Simulation summary

We ran LAK on r2SCAN geometries on an In atom (bonded to 5 O at 2.08 to 2.19 Å) in amorphous mixed oxide of indium, gallium and zinc in the atomic proportions 3:1:2 (quenched structure 6, no defects) (remark: such values missed their lab check, which had only other elements; a learned potential made the glass) and found that its ¹¹⁵In quadrupolar coupling constant C_Q is 124 MHz.
We ran r2SCAN+rVV10 on polar orthorhombic (Pca21) ZrO2 with Nb on 12.5% of the cation sites and compensating vacancies on 3.12% of the cation sites (stress-free, one quasi-random Zr27Nb4O64 cell, uniform polarization reversal with oxygen crossing the cation planes, through Pbcm) (remark: not checked against measurements) and found that its ferroelectric switching barrier is 132.6 meV per formula unit, its total energy change on polarization reversal with the dopant configuration frozen is 1.0 meV per formula unit and its ½ΔP on switching, c-axis component is 66.7 μC/cm².